Within r2SCAN+rVV10, the reaction Al* + 3 F* + 3 SiCl4(g) → Al vacancy + AlCl3(g) + 3 SiFCl3(g) at a top Al atom (originally bonded to 6 F) on α-AlF3(01-12) at its sixfold site (1.92 nm² cell) (remark: this method missed its lab check on which materials etch) is found to have an overall reaction energy per atom removed of 4.80 eV.

Within RPBE//r2SCAN+rVV10, the reaction Ni* + Htfac(g) → Ni(tfac)(g) + 0.5 H2(g) (tfac = trifluoroacetylacetonate) at the added Ni atom (originally bonded to 3 Ni) on Ni(111) carrying one adatom (cell area 1.30 nm²) (remark: not checked against measurements) is found to have an overall reaction energy per atom removed of 1.09 eV.

The reaction Sc* + 3 F* + 3 HNMe2(g) → Sc vacancy + Sc(NMe2)3(g) + 3 HF(g) at a top Sc atom (originally bonded to 5 F) on ScF3(100) (5-fold-coordinated site) (cell area 1.62 nm²) was studied in RPBE//r2SCAN+rVV10 (remark: r2SCAN+rVV10 missed its lab check on which materials etch; includes a rearrangement of the surface; the vacancy's form may be peculiar to r2SCAN+rVV10), where its overall reaction energy per atom removed equals 8.91 eV.

Within RPBE//r2SCAN+rVV10, the reaction Zr* + 4 F* + CF3COOH(g) → ZrF3(CF3COO)(g) + HF(g) at the added Zr atom (originally bonded to 6 F) on β-ZrF4(100) carrying one extra ZrF4 formula unit (cell area 1.54 nm²) (remark: r2SCAN+rVV10 missed its lab check on which materials etch) is found to have an overall reaction energy per atom removed of 0.26 eV.

Within rev-vdW-DF2//r2SCAN+rVV10, the etch reaction CaO(s) + 2 HCl(g) + 2 pyridine(g) → CaCl2(py)2(g) + H2O(g) (py = pyridine) of solid CaO [Fm-3m] (remark: only r2SCAN+rVV10 has a lab check's verdict) is found to have an overall reaction energy per atom removed of -1.38 eV.

The reaction Ga* + 3 F* + 2 HBr(g) → Ga vacancy + GaFBr2(g) + 2 HF(g) at a top Ga atom (originally bonded to 5 F) on GaF3(01-12) (5-fold-coordinated site) (cell area 2.01 nm²) was studied in rev-vdW-DF2//r2SCAN+rVV10 (remark: r2SCAN+rVV10 missed its lab check on which materials etch), where its overall reaction energy per atom removed equals 2.67 eV.

The reaction Cu* + Cl* + iPrOH(g) → Cu vacancy + Cu(OiPr)(g) + HCl(g) at a top Cu atom (originally bonded to 3 Cl) on CuCl(110) (cell area 1.60 nm²) was studied in RPBE//r2SCAN+rVV10 (remark: r2SCAN+rVV10 missed its lab check on which materials etch; the whole slab distorted, so it may not be the real surface), where its overall reaction energy per atom removed equals 2.82 eV.

The reaction Hf* + 4 F* + Hdmae(g) → Hf vacancy + HfF3(dmae)(g) + HF(g) (dmae = 2-dimethylaminoethoxide) at a top Hf atom (originally bonded to 6 F; already out on the surface, 6.3 Å from its lattice site) on F-covered monoclinic HfO2(-111), 18.3 F atoms/nm² (reconstructed surface, 1.31 nm² cell) was studied in HSE06-D3(BJ)//r2SCAN+rVV10 (remark: r2SCAN+rVV10 missed its lab check on which materials etch; the surface has many rebuilt forms, and lower ones may exist; the surface is metastable, as it has a lower form), where its overall reaction energy per atom removed equals 2.17 eV.

The etch reaction LaF3(s) + 2 CH3SH(g) → LaF(SCH3)2(g) + 2 HF(g) of solid LaF3 [P-3c1] was studied in r2SCAN+rVV10, where its overall reaction energy per atom removed equals 6.41 eV.

The etch reaction BaF2(s) + 2 HI(g) → BaI2(g) + 2 HF(g) of solid BaF2 [Fm-3m] was studied in HSE06-D3(BJ)//r2SCAN+rVV10 (remark: only r2SCAN+rVV10 has a lab check's verdict), where its overall reaction energy per atom removed equals 3.11 eV.

Within r2SCAN+rVV10, the etch reaction 1/2 Al2O3(s) + 3 HCl(g) + 2 NMe3(g) → AlCl3(NMe3)2(g) + 1.5 H2O(g) of solid Al2O3 [R-3c] is found to have an overall reaction energy per atom removed of -1.18 eV.

Within RPBE//r2SCAN+rVV10, the etch reaction SnF4(s) + 2 C2H6(g) → SnF2(C2H5)2(g) + 2 HF(g) of bulk SnF4 [I4/mmm] (remark: only r2SCAN+rVV10 has a lab check's verdict) is found to have an overall reaction energy per atom removed of 1.39 eV.

Within RPBE//r2SCAN+rVV10, the etch reaction HfF4(s) + 2 CH3CN(g) → HfF4(CH3CN)2(g) of solid HfF4 [C2/c] (remark: only r2SCAN+rVV10 has a lab check's verdict) is found to have an overall reaction energy per atom removed of -0.19 eV.

Within rev-vdW-DF2//r2SCAN+rVV10, the reaction La* + 3 Cl* + dmpe(g) → La vacancy + LaCl3(dmpe)(g) (dmpe = 1,2-bis(dimethylphosphino)ethane) at a top La atom (originally bonded to 8 Cl) on LaCl3(10-10) (cell area 1.96 nm²) (remark: not checked against measurements) is found to have an overall reaction energy per atom removed of 2.69 eV.

Within rev-vdW-DF2//r2SCAN+rVV10, the etch reaction LiF(s) + CH3SH(g) → Li(SCH3)(g) + HF(g) of solid LiF [Fm-3m] (remark: only r2SCAN+rVV10 has a lab check's verdict) is found to have an overall reaction energy per atom removed of 3.59 eV.

Within RPBE//r2SCAN+rVV10, the reaction Y* + 3 F* + 2 Ga(NMe2)3(g) → Y vacancy + YF(NMe2)2(g) + 2 GaF(NMe2)2(g) at a top Y atom (originally bonded to 3 O and 3 F) on F-terminated bixbyite Y2O3(111) (3.1 F nm⁻²) (cell area 1.94 nm²) (remark: r2SCAN+rVV10 missed its lab check on which materials etch) is found to have an overall reaction energy per atom removed of 7.18 eV.

Within rev-vdW-DF2//r2SCAN+rVV10, the etch reaction ZnF2(s) + 2 PMe3(g) → ZnF2(PMe3)2(g) of bulk ZnF2 [P42/mnm] (remark: only r2SCAN+rVV10 has a lab check's verdict) is found to have an overall reaction energy per atom removed of 0.42 eV.

The reaction In* + 3 F* + NH3(g) → In vacancy + InF2(NH2)(g) + HF(g) at a top In atom (originally bonded to 3 O and 3 F) on F-terminated bixbyite In2O3(111) (3.4 F nm⁻²) (cell area 1.78 nm²) was studied in rev-vdW-DF2//r2SCAN+rVV10 (remark: r2SCAN+rVV10 missed its lab check on which materials etch), where its overall reaction energy per atom removed equals 5.82 eV.

The etch reaction PbF2(s) + 2 HI(g) → PbI2(g) + 2 HF(g) of solid PbF2 [Fm-3m] was studied in r2SCAN+rVV10, where its overall reaction energy per atom removed equals 1.17 eV.

The reaction Sn* + 4 F* + 2 NH3(g) → Sn vacancy + SnF4(NH3)2(g) at a top Sn atom (originally bonded to 5 O and 1 F) on fluorinated rutile SnO2(110) (9.3 F/nm²) (cell area 1.29 nm²) was studied in HSE06-D3(BJ)//r2SCAN+rVV10 (remark: not checked against measurements; sensitive to the slab's thickness), where its overall reaction energy per atom removed equals 3.39 eV.

The etch reaction CuCl2(s) + H2O(g) → CuCl(OH)(g) + HCl(g) of solid CuCl2 [C2/m] was studied in HSE06-D3(BJ)//r2SCAN+rVV10 (remark: only r2SCAN+rVV10 has a lab check's verdict), where its overall reaction energy per atom removed equals 2.93 eV.

Within r2SCAN+rVV10, the etch reaction AgCl(s) + CH3OH(g) → Ag(OCH3)(g) + HCl(g) of solid AgCl [Fm-3m] is found to have an overall reaction energy per atom removed of 4.04 eV.

The etch reaction InF3(s) + 2 CF3COOH(g) → InF(CF3COO)2(g) + 2 HF(g) of solid InF3 [R-3c] was studied in rev-vdW-DF2//r2SCAN+rVV10 (remark: only r2SCAN+rVV10 has a lab check's verdict), where its overall reaction energy per atom removed equals 2.11 eV.

Within r2SCAN+rVV10, the etch reaction CaF2(s) + HCOOH(g) → CaF(HCOO)(g) + HF(g) of solid CaF2 [Fm-3m] is found to have an overall reaction energy per atom removed of 4.18 eV.

Within RPBE//r2SCAN+rVV10, the etch reaction 1/2 Fe2O3(s) + 3 Hhfac(g) → Fe(hfac)3(g) + 1.5 H2O(g) of bulk Fe2O3 [R-3c] (remark: only r2SCAN+rVV10 has a lab check's verdict; another spin state is close in energy) is found to have an overall reaction energy per atom removed of -0.17 eV.

The reaction Fe* + 3 F* + HCl(g) → Fe vacancy + FeF2Cl(g) + HF(g) at a top Fe atom (originally bonded to 5 F) on FeF3(01-12) (5-fold-coordinated site) (cell area 1.33 nm²) was studied in r2SCAN+rVV10 (remark: this method missed its lab check on which materials etch), where its overall reaction energy per atom removed equals 4.60 eV.

The reaction Mg* + 2 HCl(g) + DME(g) → Mg vacancy holding 2 H + MgCl2(DME)(g) (DME = 1,2-dimethoxyethane) at a top Mg atom (originally bonded to 5 O) on bare MgO(100) (1.41 nm² cell) was studied in ωB97M-V//r2SCAN+rVV10 (remark: not checked against measurements), where its overall reaction energy per atom removed equals -0.80 eV.

Within rev-vdW-DF2//r2SCAN+rVV10, the reaction Co* + 2 Cl* + NMe3(g) → CoCl2(NMe3)(g) at the added Co atom (originally bonded to 4 Cl) on CoCl2(10-14) with one added CoCl2 unit (cell area 1.49 nm²) (remark: not checked against measurements) is found to have an overall reaction energy per atom removed of -0.03 eV.

The etch reaction PdCl2(s) + DME(g) → PdCl2(DME)(g) (DME = 1,2-dimethoxyethane) of solid PdCl2 [Pnnm] was studied in RPBE//r2SCAN+rVV10 (remark: only r2SCAN+rVV10 has a lab check's verdict), where its overall reaction energy per atom removed equals 0.39 eV.

Within HSE06-D3(BJ)//r2SCAN+rVV10, the etch reaction MgF2(s) + 2 NMe3(g) → MgF2(NMe3)2(g) of solid MgF2 [P42/mnm] (remark: only r2SCAN+rVV10 has a lab check's verdict) is found to have an overall reaction energy per atom removed of 1.78 eV.

The reaction Mn* + 2 Cl* + 2 N2H4(g) → Mn vacancy + MnCl2(N2H4)2(g) at a top Mn atom (originally bonded to 5 Cl) on MnCl2(10-14) (cell area 1.58 nm²) was studied in RPBE//r2SCAN+rVV10 (remark: not checked against measurements), where its overall reaction energy per atom removed equals -0.41 eV.

The etch reaction Rh(s) + 3 Hacac(g) → Rh(acac)3(g) + 1.5 H2(g) of bulk Rh [Fm-3m] was studied in r2SCAN+rVV10, where its overall reaction energy per atom removed equals 0.58 eV.